Calculated properties

Crystal, Symmetry, Case, Functional, Remark, Result
ScHfIrCo, F-43m, -, DFT-LDA, -, DOS within ~0.2 eV of EF 0.760 states/eV per atom; average Fermi velocity 3.804 10⁵ m/s; spin polarization ratio near the Fermi energy -8.03 %; maximum local spin moment 0.340 μ_B
Pb4SnSe3Te2, I4mm, -2% biaxial strain in the (001) plane, HSE06 hybrid DFT, -, calculated lowest direct bandgap 0.646 eV; E(ε) − E(0) 9.650 meV/atom; mean in-plane stress σ∥ (positive = tensile) -2.651 GPa
BaGa2Se4, #66, +1.5% (010) biaxial strain, HSE06 hybrid DFT, -, calculated Eg 2.8 eV
Na2LaYSe4, #10, -, DFT (PBEsol), -, ΔEf -1.7 eV/atom
CaMgRh2Si2, #164, -, PBEsol+DMFT, -, largest paramagnetic-state d-shell local moment at long times 0.050 μ_B; largest equal-time local magnetic moment of any d shell 1.089 μ_B; ratio of the quasiparticle effective mass to the band mass 1.049
SrPtGa6, #123, -, HSEsol, -, DOS within ~0.2 eV of EF 0.240 states/eV per atom
Sb2AgTe4, #156, -, rev-vdW-DF2, -, DOS within ~0.2 eV of EF 0.488 states/eV per atom
ordered CdSi0.25Ge0.75N2, #81, -, r2SCAN meta-GGA, -, average electron effective mass 0.18 m_e
Ta2Co3Al3, #99, -, MACE-MPA-0 (machine-learned potential), -, Voigt–Reuss–Hill shear modulus 81.94 GPa; modulus of elasticity (Hill average) 210.3 GPa; elastic stiffness constant C11 242.3 GPa; elastic stiffness constant C12 135.1 GPa; elastic stiffness constant C13 125.0 GPa; elastic stiffness constant C33 207.9 GPa
YCoFeGe2, I-4m2, -, MACE-MPA-0 (machine-learned potential), -, K0 126 GPa
ZrAu2Al, P63/mmc, -, EAM (force field), -, volume per atom 20 Å³ per atom
K2NbVS4, P-6m2, -, TASK, doubtful, average electron effective mass 0.81 m_e
CdAs2, #98, "+2% (110) biaxial strain, out-of-plane dimension fixed", mBEEF, -, median energy of optical transitions 3.208 eV; E(ε) − E(0) 5.255 meV/atom; mean in-plane stress σ∥ (positive = tensile) 1.899 GPa
Ge3ZrO8, #111, -, DFT (PBEsol), -, min. optical phonon freq. at Γ (imag. as negative) -207.9 cm⁻¹; average ε∞ 5.260; mean long-wavelength refractive index 2.293
Ti2VIr2CoAl2, #82, -, DFT (PBEsol), -, DOS within ~0.4 eV of EF 0.621 states/eV per atom; spin polarization ratio near the Fermi energy -30.46 %; maximum local spin moment 1.503 μ_B; ΔE relative to the P-4m2 ordered structure (100% unlike pairs) 54.30 meV/atom
MnCoPd2Ni2, #10, uniaxial strain ε = +0.75% along [010], DFT (PBEsol), -, calculated Eg 0.0 eV